| formula | space group | case | method | result | measured |
|---|---|---|---|---|---|
| zinc-blende indium(III) phosphide | F4̄3m | strained +6.75% in shear between [001] and [110] | PBEsol | direction-averaged hole mass mh (harmonic mean) 0.110 m_e; strain energy per atom 15.76 meV/atom; shearing stress (τ) 2.949 GPa | unstrained InP (sphalerite, F-43m): hole mass = 0.4 m_e |
| Bi12HfO20 | I23 | +2.4% biaxial strain in the (001) plane | r²SCAN | direction-averaged hole mass mh (harmonic mean) 1.194 m_e; strain energy per atom 6.978 meV/atom; avg. in-plane stress (+ = tension) 2.986 GPa | - |